Calculated properties

Nb3Pt(111) grown on KLaS2(0001); r2SCAN+rVV10; smallest cross-interface atomic separation 2.68 angstrom; interfacial dipole energy 4.15 eV